Compound	Space group	Theory	Result
AuSc5Se4	I4/m	HSE06	computed band gap 0.0 eV
Cu4Au3Ga2	C2/m	r²SCAN	reflectance (450 nm) 54 %; reflectance (550 nm) 63 %; reflectance (633 nm) 74 %; reflectance (650 nm) 75 %